First-principles data

Nb2O6Sc [P2_1/c] by r2SCAN -> average volume per atom 12 A^3/atom